Calculated properties

Compound & Case & Theory & Remark & Defect-induced band shift relative to the Fermi level in cation plane 7 [eV] & Defect-induced band shift relative to the Fermi level in cation plane 8 [eV] \\
\hline
polar Pca2_1 Hf$_{0.5}$Zr$_{0.5}$O$_{2}$(001) slab between the (110) faces of two tungsten electrodes shorted together & 8 cation planes thick, ordered alloy, bcc W strained to fit the film, abrupt single-domain model, polarization counted from cubic fluorite, polarized from bottom to top, with one added H atom between cation planes 7 and 8 from the bottom, one per 79 Å², neutral cell, planes counted from the interface that the polarization points away from & r²SCAN+rVV10 & not checked against measurements & -0.31 & -0.05 \\